We ran HSE06@PBE on a 2D form of Ga1 In2 Se3 (space group Cm, no. 8) (thickness 1 layer) and found that its electron affinity is 3.97 eV.
When the (100) As1 In3 P2 surface (space group Imm2, no. 44) (slab thickness = 4.2 Å) is calculated with r²SCAN, the electron affinity is 3.50 eV.
We ran HSE06@PBE on the (11-20) Ge1 S1 Sn1 Te1 surface (space group R3m, no. 160) (slab thickness = 6.2 Å) and found that its electron affinity is 3.94 eV.
When the (010) surface of Al3InP2Sb2 (space group Cm) (10.6 Å film) is calculated with HSEsol, the electron affinity is 4.21 eV.